Computed values

OH-terminated amorphous TiO2 (4.1 OH nm⁻²), reaction Mo(NtBu)2(NMe2)2 → Mo(NtBu)2(NMe2)* + NMe2* (Mo(NtBu)2(NMe2)2 = bis(tert-butylimido)bis(dimethylamido)molybdenum), 1.46 nm² surface unit cell; HSE06-D3(BJ)//r2SCAN+rVV10 (remark: r2SCAN+rVV10 missed its lab check on barriers; a higher saddle may lie on the way; a lower path may exist; one patch of a glass that a learned potential made; the saddle covers only part of the step; the saddle may be that of another motion); ETS − EIS, with the adsorbed state as initial state (IS): 0.18 eV; ETS relative to the separated reactants: -1.64 eV
gas-phase dissociative electron attachment e⁻ + AcOnBu → nBu + OAc⁻, parent molecule: butyl acetate; PBE0-D3(BJ)//ωB97X-D3(BJ) (remark: not checked against measurements); thermodynamic threshold (T = 0 K): 0.56 eV
gaseous W(OH)2Cl2; r2SCAN-D4//ωB97X-D3(BJ) (remark: strong spin-orbit coupling is left out); singlet–triplet energy difference (singlet minus triplet): 26.5 kJ mol⁻¹
OH-terminated amorphous SiO2 (4.1 OH nm⁻²), reaction BuSH → SBu* + H* (by S-H scission, opening one of the surface's Si-O bonds; BuSH = butanethiol), 1.45 nm² surface unit cell; HSE06-D3(BJ)//r2SCAN+rVV10 (remark: r2SCAN+rVV10 missed its lab check on barriers; a lower path may exist; one patch of a glass that a learned potential made; the slab has a lower form); ETS − EIS, with the adsorbed state as initial state (IS): 1.65 eV; ETS relative to the separated reactants: 0.62 eV
gaseous SiF3(OCH2CF3), name: trifluoro(2,2,2-trifluoroethoxy)silane; ωB97M-V//ωB97X-D3(BJ); energy of the optimised cation relative to the vertically ionised molecule: -1.12 eV
3C-SiC [No. 216], B_Si–B_Si, ground-state structure at each charge state q; DD-r2SCAN (remark: the pair may not be bound; not checked against measurements); relaxation volume ΔV_rel of the -2 charge state, Fermi energy at the valence band edge: -11.5 Å³; charge-state -2 relaxation volume, Fermi level pinned to the conduction band edge: -10.9 Å³; min. slope of formation energy vs. (001) biaxial tensile strain across orientational variants of the defect, q = -2, EF = VBM: 225 meV/%; (dE_f/dε_∥)_max over orientations, (001) biaxial strain, tension positive, q = -2, EF = E_VBM: 228 meV/%; rate of change of the formation energy with uniaxial-stress tensile strain along [110], q = -2, Fermi energy at the valence band edge, lowest value over orientations: 118 meV/%; upper limit over orientations of the formation energy vs. tensile strain slope, uniaxial stress along [110], charge -2, Fermi energy at the valence band edge: 121 meV/%
gaseous Rh(acac)(C4H6), name: (acetylacetonato)(butadiene)rhodium; ωB97M-V//ωB97X-D3(BJ); Rh 4d weight in the excess-electron MO of the relaxed anion: 49 %; C 2p weight in the excess-electron MO of the relaxed anion: 41 %; √⟨r²⟩ of the excess-electron orbital at the anion's equilibrium structure: 1.9 Å
TaN [No. 187], WC-type structure, in hydrostatic tension; r2SCAN meta-GGA (remark: past the first instability in r2SCAN); minimum Christoffel stiffness over all directions and polarisations (12% mean linear strain): -1.1 GPa
Co(C7H6N2)(H2O)5²⁺ (aq), octahedral, quartet, ligand bound by 1 ring N, protonated at ring N; ligand, in any protonation state: benzimidazole; B3LYP-D4/C-PCM with 12 explicit outer waters; Co–N(ligand ring) bond length (mean): 2.099 Å; average Co–OH₂ bond length: 2.151 Å; number of hydrogen bonds donated to outer-sphere water molecules: 9; count of accepted hydrogen bonds from outer-sphere water: 1
amorphous InGaZnO4 of low density (5.53 g/cm³), O atom (bonded to 3 In; 3.25 Å from the defect) at interstitial H (charge -1; as a hydroxyl; nearest metals Ga at 2.4 Å, Zn at 2.5 Å, In at 3.1 Å, Ga at 3.4 Å and Zn at 3.6 Å); r2SCAN meta-GGA (remark: such values missed their lab check; a learned potential made the glass; metals trap two of the electrons, and in HSE06 such forms are almost never as stable as charge +1; includes a lasting rearrangement of the glass; the sign means little, as η is near 1); C_Q(¹⁷O): 3.40 MHz; quadrupolar asymmetry parameter ηQ: 0.98
clean tungsten (110) surface, reaction HfCl4 → HfCl3* + Cl* at a full inhibitor layer of 1-hexyne (bound by BuCCH → C6H9* + ½ H2; 5.4 per nm²), less one molecule per cell,, 1.48 nm² supercell, gas pressure 10 Pa; transition-state theory on optB88-vdW//r2SCAN+rVV10 (remark: not checked against measurements; from a constrained structure, not a true saddle; the top may be a constrained point on the way into the layer; with estimated vibrations); activation energy for reaction out of the adsorbed state from the Arrhenius equation at 250 °C: 1.37 eV; log10(k/s⁻¹) from the adsorbed state at 250 °C: -1.1; lg(rf / s⁻¹) per site, reverse reaction excluded, T = 250 °C: -9.8
CHOH* dissociation into CH* and OH* on the Co/Si-terminated CoSi(100) surface; harmonic transition-state theory on r2SCAN+rVV10//rev-vdW-DF2 (remark: the same calculation in rev-vdW-DF2 missed its lab check on barriers; the energy of spin polarization is rev-vdW-DF2's; the slab's lower magnetic state isn't used); 300 °C reverse rate constant per site at unit coverages, log10(k/s⁻¹): -4.1
hydroxylated rutile SnO2(110), with 4.7 terminal OH and 4.7 bridging OH per nm², after replacing 4.7 OH per nm² by F, reaction OH(surface) + HF(g) → F(surface) + H2O(g), surface unit cell of 1.29 nm²; RPBE//r2SCAN+rVV10 (remark: not checked against measurements; sensitive to the slab's thickness); integral reaction energy at this coverage, averaged from zero coverage: -0.31 eV; mean differential reaction energy over the coverage step from 2.3 per nm² to this coverage: -0.30 eV
diamond-cubic Ge [Fd-3m], Ru on Ge's site, neutral; DFT (PBEsol) (remark: from a small supercell, whose images affect the defect strongly); Ru–Ge interatomic distance (4 closest Ge neighbours): 2.37 Å
β-Ga2O3 [No. 12], N_O, ground-state structure at each charge state q; DD-r2SCAN (remark: the supercell may bias an open shell's anisotropy; not checked against measurements); slope of the defect formation energy versus biaxial strain in the (001) plane (tensile positive) for charge state 0: -69 meV/%; formation energy change per unit tensile strain under [100] uniaxial stress, defect charge 0: -19 meV/%
HfCp(NMe2)3 adsorbed on bare Ir(111), coverage 0.98 per nm², intact; rev-vdW-DF2; shortest N-Ir bond length between adsorbate and surface: 2.20 Å